{"formula": "Bi₆SeS₅Te₃", "sg": "Cm", "xc": "HSE06+D3", "energy of mixing from Bi2Se2Te and Bi2S2Te in the R3m structure [meV/atom]": -1.678}